Compound	Space group	Case	Theory	Remark	E_form [eV per atom]
titanium tantalum molybdenum carbide Ti4Ta3MoC6	P1	-	r2SCAN	-	-0.84
Cs-Cd-Pb compound Cs2CdPb	Cmcm	-	r2SCAN	-	-0.29
Ba5O4	I4/m	-	AM05	-	-2.32
uranium cobalt germanide U2Co3Ge	P6_3/mmc	-	r2SCAN	doubtful	-0.31
Ba-Au compound Ba4Au3	C2/m	-	HSE06	-	-0.59
La-Y-Fe-Ni compound LaY2Fe2Ni7	C2	-	PBEsol	-	-0.28
Ta5NbC3Se6	Cm	-	r²SCAN+D3(BJ)	-	-0.93
W5Ag2	C2/m	-	HSE06	doubtful: it includes the strain energy of another functional's geometry	0.40
ordered Sn0.25Ge0.5Si0.25C	I-4	-	vdW-DF3-opt1	doubtful: it includes the strain energy of another functional's geometry	0.34
BaIrO3	C2/c	-	MACE-MPA-0 (machine-learned potential)	-	-1.70
Au-Ag-Zn compound Au5Ag4Zn4	I4/m	-	PET-OMat-S (machine-learned potential)	-	-0.15
titanium vanadium telluride Ti3VTe8	R-3m	two-dimensional structure, 1L	rVV10	-	-0.42
Pd-Ag-Al-Ga compound Pd6AgAlGa	Fmm2	-	HSE06	-	-0.62
hafnium titanium phosphide Hf3TiP5	Cm	-	PET-MAD-S 1.6 (machine-learned potential)	-	-1.21
Sc-Ir-Rh-Sn compound Sc6Ir3RhSn2	I4mm	-	PBEsol	-	-0.89
Ti-Ta-Ru-Cu compound Ti2Ta2Ru3Cu	R3m	-	r2SCAN	-	-0.44
InGaBP3	Cm	-	r2SCAN	-	-0.27
Ba2CaB2Se6	C2/m	-	r2SCAN	-	-1.37
Ca-Ti-In-Ga compound CaTi2In2Ga2	Imm2	-	LDA	-	-0.39
Ca-Zn-Cd-In compound Ca8Zn6CdIn	Cmmm	-	PBEsol	-	-0.26
HfZrTa4Mo2C6	Pm	-	HSE06	-	-0.59
Zr4MoW3Si4	C2/m	-	r2SCAN	-	-0.63
CuHg2GaTe2S2	C2	-	SevenNet-0 (machine-learned potential)	-	-0.27
copper tin chloride Cu2SnCl6	R-3	-	LDA	doubtful: it includes the strain energy of another functional's geometry	-0.87